Task: estimate the r2SCAN result for orthorhombic TiFeB2 (100) (Pmn2_1) (film 4.5 angstroms in thickness) (remark: not the ground state).
Answer: calculated bandgap energy 0.00 eV

Q: What does PET-OMAD-S (machine-learned potential) give for a nanosheet of Hf3SnS4Se2Te2?
A: The enthalpy of mixing from the two-dimensional end members Sn2S2SeTe and Hf2S2SeTe of the same structure type is 17.09 meV atom⁻¹.

Q: What does LDA give for a nanosheet of monoclinic Ta2PdS6 (C2/m) (1 ML)?
A: The DOS near EF (about ±0.2 eV) is 0.147 states/eV per atom.

Task: estimate the LDA result for tetragonal Rh2CoNiTi4 (P4/mmm).
Answer: net spin moment 0.09 Bohr magnetons per atom